DFT results

Task: estimate the HSE result for trigonal HfTaPtSe6 (P3m1).
Answer: theoretical band-gap energy 0.00 eV

Task: estimate the DD-RSH-CAM result for SrSiF6 (R-3) (on the lattice of CaSiF6).
Answer: theoretical band-gap energy 14.95 eV

Task: estimate the LAK result for rhombohedral HgMg3TeSe3 (R3m).
Answer: electron effective mass 0.18 m_e

Q: What does GGA-PBEsol give for orthorhombic Ca6PtAg (Amm2) (ε_[010] = +2.25%, uniaxial)?
A: The lowest optical-branch frequency at the BZ center (negative for an imaginary mode) is 55.93 cm^-1.

Task: estimate the HSE result for tetragonal ScZrP (P4/nmm) (remark: doubtful: it includes the strain energy of another functional's geometry).
Answer: ΔE_f -1.11 eV/atom

Task: estimate the HSE result for orthorhombic Pt2B (Pnnm).
Answer: ΔE_f -0.37 eV/atom

Q: What does LDA give for rhombohedral Bi2In2S (R-3m)?
A: The electronic density of states near the Fermi level (within about 0.2 eV) is 0.460 states/eV per atom.

Task: estimate the HISS result for rhombohedral KLiNb2O6 (R3).
Answer: average volume per atom 12.4 A^3/atom